Simulation summary

Formula & Space group & Case & Theory & Remark & Isotropic part of the ²⁹Si hyperfine tensor [MHz] & Axial spin-dipolar term b of the ²⁹Si A-tensor (A∥ = a$_{iso}$ + 2b) [MHz] \\
\hline
4H-SiC & P63mc & Be on Si's site next to vanadium (V, which isn't a vacancy) on Si's site, 4H polytype, charge 0, spin 1/2, on the hexagonal site of Si and the quasi-cubic site of Si, about C1 symmetry, nucleus: Si with 4 C at 1.86 to 1.90 Å, 1.86 Å from the atom with the most spin, the 3rd highest in isotropic coupling's size of 3 such & HSE06 & the isotropic part lacks core polarization & 24.5 & 0.50 \\
beta-Si$_{3}$N$_{4}$ & - & vanadium at the Si position, charge -1, spin 1, about Cs symmetry, nucleus: Si with 4 N at 1.68 to 1.75 Å, 2.95 Å from the atom with the most spin & HSE06 & the isotropic part lacks core polarization & -12.2 & -0.79 \\
zincblende Si$_{0.5}$Ge$_{0.5}$ & - & P$_{\mathrm{Si}}$–P$_{\mathrm{Ge}}$, an ordered alloy, charge +1, spin 1/2, about C3v symmetry, nucleus: Si with 4 Ge at 2.40 Å, 7.95 Å from the atom with the most spin, mean of 3 alike & r²SCAN on HSE06 geometries & the isotropic part lacks core polarization & -20.7 & -1.47 \\
Si$_{2}$N$_{2}$O & Cmc2$_{1}$, No. 36 & point defect Mn$_{\mathrm{Si}}$, charge +1, spin 1, about C1 symmetry, nucleus: Si with 1 O at 1.61 Å and 3 N at 1.71 to 1.77 Å, 3.07 Å from the atom with the most spin, mean of 2 alike & DD-PBE0 on HSE06 geometries & the isotropic part lacks core polarization & -8.05 & -1.05 \\
alpha-Al2O3 & R-3c & La on Al's site next to Si on Al's site, charge 0, spin 1/2, about C1 symmetry, nucleus: Si with 3 O at 1.69 to 1.72 Å, part of the defect and with the most spin & PBEsol on HSE06 geometries & this charge is never the stable one; the isotropic part lacks core polarization & -1973 & -42.3 \\
hafnon (HfSiO$_{4}$) & - & P$_{\mathrm{Si}}$–B$_{\mathrm{Si}}$, charge +1, spin 1/2, about Cs symmetry, nucleus: Si with 4 O at 1.62 to 1.63 Å, 3.22 Å from the atom with the most spin & DD-PBE0 on HSE06 geometries & the isotropic part lacks core polarization & 0.76 & -0.37 \\
wurtzite AlN & P6$_{3}$mc, No. 186 & N$_{\mathrm{i}}$–Si$_{\mathrm{Al}}$, charge -1, spin 1/2, about C1 symmetry, nucleus: Si with 4 N at 1.71 to 1.85 Å, part of the defect and with the most spin & HSE06 & this charge is never the stable one; the isotropic part lacks core polarization & -334 & -29.5 \\
diamond cubic Si & Fd-3m & Sb on Si's site next to Se on Si's site, charge 0, spin 1/2, about C3v symmetry, nucleus: Si with 4 Si at 2.36 Å, 4.46 Å from the atom with the most spin, mean of 3 alike & DD-PBE0 on HSE06 geometries & probably depends on the cell's size; the isotropic part lacks core polarization & -15.2 & 0.08 \\
monoclinic HfO$_{2}$ & P2$_{1}$/c, No. 14 & Si$_{\mathrm{Hf}}$–Lu$_{\mathrm{Hf}}$, charge 0, spin 1/2, about C1 symmetry, nucleus: Si with 5 O at 1.67 to 1.84 Å, part of the defect, 2.95 Å from the atom with the most spin & HSE06 & a lower, rearranged state exists; the isotropic part lacks core polarization & 18.6 & -0.39 \\
low quartz (SiO$_{2}$) & - & Hf$_{\mathrm{Si}}$–Hf$_{\mathrm{Si}}$, charge +1, spin 1/2, about C1 symmetry, nucleus: Si with 4 O at 1.59 to 1.63 Å, 3.53 Å from the atom with the most spin & r²SCAN on HSE06 geometries & the isotropic part lacks core polarization & 4.73 & -0.45 \\